First-principles data

When Fe at the Nb position in NbSi2 [P6_222, #180] is calculated with PBEsol on r²SCAN geometries, the magnetic moment of Fe is 0 μB.